First-principles data

Hf4Te3SeH4I4 (#160) was studied in SCAN+rVV10 (remark: doubtful: it includes the strain energy of another functional's geometry), where its ΔH_mix relative to HfTeHI (R3m) and HfSeHI (R3m) equals 2.323 meV/atom.